r2SCAN+rVV10 gives KHCO3 [P21/c] a mean Bader basin volume (K) of 18.8 Å³, a mean Bader basin volume (H) of 1.3 Å³, a mean Bader basin volume (C) of 3.3 Å³ and a mean Bader basin volume (O) of 16.3 Å³.

r2SCAN predicts that KLuC2O6 [C2/c] has a mean Bader basin volume (K) of 18.9 Å³, a mean Bader basin volume (Lu) of 11.5 Å³, a mean Bader basin volume (C) of 3.1 Å³ and a mean Bader basin volume (O) of 14.9 Å³.